Na4CdTl3 (space group P-4m2), (100) plane strained biaxially by -3%
functional: PET-OMAD-S (machine-learned potential)
energy relative to the unstrained cell: 7.838 meV/atom
mean in-plane stress, positive in tension: -1.813 GPa

Cd2Zn2PbGeO8 (space group Pmm2), +1.5% shear strain between [100] and [010]
functional: DFT-PBE
energy relative to the unstrained cell: 0.306 meV/atom
shear stress: 0.474 GPa

SnGeSi6 (space group Cm), (010) plane strained biaxially by +1.6%, remaining dimensions unchanged
functional: GFN1-xTB (tight binding)
energy relative to the unstrained cell: 6.663 meV/atom
mean in-plane stress, positive in tension: 2.742 GPa

Pd3AgCu2Sn2 (space group Pm), (001) plane strained biaxially by +0.8%
functional: MACE-MPA-0 (machine-learned potential)
energy relative to the unstrained cell: 0.840 meV/atom
mean in-plane stress, positive in tension: 1.036 GPa

zinc-blende aluminum phosphide, (110) plane strained biaxially by +2.4%
functional: DFT-PBE
energy relative to the unstrained cell: 12.55 meV/atom
mean in-plane stress, positive in tension: 3.958 GPa

Tl6SiGeF14 (space group Cmmm), (100) plane strained biaxially by +1.2%
functional: PET-OMat-S (machine-learned potential)
energy relative to the unstrained cell: 0.758 meV/atom
mean in-plane stress, positive in tension: 0.543 GPa

LiBaAs (space group P-6m2), (0001) plane strained biaxially by -2.4%
functional: RPBE
energy relative to the unstrained cell: 9.163 meV/atom
mean in-plane stress, positive in tension: -2.219 GPa

antimony sulfide, isolated sheet, strained +0.5% along both in-plane axes
functional: PBEsol+D3
energy relative to the unstrained cell: 0.423 meV/atom
mean in-plane stress, positive in tension: 0.500 N/m

Cd4ZnS3Se2 (space group R3m), (0001) plane strained biaxially by +2.4%, remaining dimensions unchanged
functional: Stillinger-Weber (force field)
energy relative to the unstrained cell: 13.45 meV/atom
mean in-plane stress, positive in tension: 3.462 GPa

FeCoB2 (space group Pmn2_1), (010) plane strained biaxially by +0.75%
functional: MACE-MPA-0 (machine-learned potential)
energy relative to the unstrained cell: 1.251 meV/atom
mean in-plane stress, positive in tension: 3.418 GPa

Ge2SiN4 (space group I-42d), -1.5% biaxial strain in the (100) plane
functional: DFT-PBEsol
energy relative to the unstrained cell: 4.206 meV/atom
mean in-plane stress, positive in tension: -4.096 GPa

tantala (space group Pmmn), (100) plane strained biaxially by -2%
functional: DFT-PBE
energy relative to the unstrained cell: 15.02 meV/atom
mean in-plane stress, positive in tension: -9.060 GPa

thallium(I) iodide, isolated sheet, strained +4.5% along both in-plane axes
functional: DFT-r2SCAN
energy relative to the unstrained cell: 18.68 meV/atom
mean in-plane stress, positive in tension: 0.951 N/m

Pt2GeSi (space group Pmc2_1), -4.5% uniaxial strain parallel to [010]
functional: PET-OMat-S (machine-learned potential)
energy relative to the unstrained cell: 15.30 meV/atom
uniaxial stress, positive in tension: -6.680 GPa

BaSrTi2O6 (space group R3m), +2% biaxial strain in the (0001) plane
functional: r2SCAN+D3(BJ)-ATM
energy relative to the unstrained cell: 10.49 meV/atom
mean in-plane stress, positive in tension: 6.514 GPa

P4S3Se3 (space group Cm), (001) plane strained biaxially by +1.2%
functional: PBE+D3(BJ)
energy relative to the unstrained cell: 1.308 meV/atom
mean in-plane stress, positive in tension: 1.044 GPa

Ga3AlN4 (space group P3m1), -2.4% biaxial strain in the (10-10) plane
functional: DFT-PBEsol
energy relative to the unstrained cell: 16.28 meV/atom
mean in-plane stress, positive in tension: -9.843 GPa

Sr4Bi3 (space group I-43d), +2.4% shear strain between [110] and [001]
functional: PET-OMAD-S (machine-learned potential)
energy relative to the unstrained cell: 0.717 meV/atom
shear stress: 0.266 GPa

CuAu-I-type Ga2AsSb, (001) plane strained biaxially by +1%
functional: PET-OMat-S (machine-learned potential)
energy relative to the unstrained cell: 1.421 meV/atom
mean in-plane stress, positive in tension: 0.830 GPa

ScTaN2 (space group P6_3/mmc), under +1.5% shear between [0001] and [1-100]
functional: PET-OMat-S (machine-learned potential)
energy relative to the unstrained cell: 1.503 meV/atom
shear stress: 2.906 GPa

Cu6SnGe (space group Pmm2), +3% uniaxial strain parallel to [001]
functional: DFT-PBE
remark: doubtful
energy relative to the unstrained cell: 2.594 meV/atom

Hf2SnSiO8 (space group I-4m2), (001) plane strained biaxially by +3%, remaining dimensions unchanged
functional: DFT-PBE
energy relative to the unstrained cell: 24.93 meV/atom
mean in-plane stress, positive in tension: 10.38 GPa

CdZn5S6 (space group Cm), (100) plane strained biaxially by +2.4%, remaining dimensions unchanged
functional: DFT-PBE
energy relative to the unstrained cell: 10.29 meV/atom
mean in-plane stress, positive in tension: 3.307 GPa

scandium tantalate (space group Cmc2_1), +3% uniaxial strain parallel to [010]
functional: DFT-PBEsol
energy relative to the unstrained cell: 2.733 meV/atom
uniaxial stress, positive in tension: 2.621 GPa

tetragonal TiRh, (001) plane strained biaxially by +2.4%
functional: PW91
remark: doubtful
energy relative to the unstrained cell: 6.486 meV/atom

ZrSn2S6 (space group C2/m), (001) plane strained biaxially by -1.5%
functional: r2SCAN+D3(BJ)
energy relative to the unstrained cell: 5.377 meV/atom
mean in-plane stress, positive in tension: -2.482 GPa

Hf5S6Se4 (space group Cm), (001) plane strained biaxially by -3%, remaining dimensions unchanged
functional: SevenNet-0+D3(BJ) (machine-learned potential)
energy relative to the unstrained cell: 20.30 meV/atom
mean in-plane stress, positive in tension: -5.173 GPa

high quartz (silica), +1% uniaxial strain parallel to [0001]
functional: non-SCC DFTB (tight binding)
energy relative to the unstrained cell: 0.398 meV/atom
uniaxial stress, positive in tension: 0.993 GPa

GaAl2As3 (space group P3m1), (11-20) plane strained biaxially by -2%
functional: GFN1-xTB (tight binding)
energy relative to the unstrained cell: 6.551 meV/atom
mean in-plane stress, positive in tension: -2.356 GPa

BeMg3Hg3S7 (space group R3m), (0001) plane strained biaxially by +1.5%, remaining dimensions unchanged
functional: PET-OMAD-S (machine-learned potential)
energy relative to the unstrained cell: 3.784 meV/atom
mean in-plane stress, positive in tension: 1.750 GPa

Ga4PAsSb2 (space group P1), +1.5% uniaxial strain along [100]
functional: PET-OMat-S (machine-learned potential)
energy relative to the unstrained cell: 1.598 meV/atom
uniaxial stress, positive in tension: 1.304 GPa

TiO2 (space group Fd-3m), +3% biaxial strain in the (001) plane
functional: PET-OMAD-S+D3(BJ) (machine-learned potential)
energy relative to the unstrained cell: 7.678 meV/atom
mean in-plane stress, positive in tension: 1.741 GPa